r²SCAN gives trigonal Ca2 Cd1 Te3 (#164) a magnetic moment per atom of 0.0 μB/atom.

r²SCAN gives double perovskite lanthanum magnesium titanate a magnetic moment per atom of 0.0 μB/atom.

r²SCAN gives orthorhombic Mo1 N6 Nb2 Zr2 (#63) a magnetic moment per atom of 0.0 μB/atom.

r²SCAN predicts that trigonal As1 Ge5 Hg1 Sb1 Si2 (#156) has a magnetic moment per atom of 0.0 μB/atom.

HSE gives tetragonal Au2 Cu1 O4 (#88) a magnetic moment per atom of 0.1 μB/atom.

r²SCAN gives tetragonal Ir2 Ta1 (#141) a magnetic moment per atom of 0.0 μB/atom.

r2SCAN+rVV10 gives tetragonal As1 Ir1 Sr1 (#129) a magnetic moment per atom of 0.0 μB/atom.

r²SCAN predicts that tetragonal As1 B3 Ca1 Cu1 (#139) has a magnetic moment per atom of 0.0 μB/atom.

rev-vdW-DF2 gives monoclinic Nb2 Si1 Te4 (#14) a magnetic moment per atom of 0.0 μB/atom.

r²SCAN predicts that cubic SrMoO3 (Pm-3m) has a magnetic moment per atom of 0.0 μB/atom.

r2SCAN+rVV10 predicts that monoclinic Ag1 Ge1 Mg2 Pd1 Sb1 (#11) has a magnetic moment per atom of 0.0 μB/atom.

GGA-PBEsol predicts that monoclinic I5 Sb1 Sc4 (#12) has a magnetic moment per atom of 0.0 μB/atom.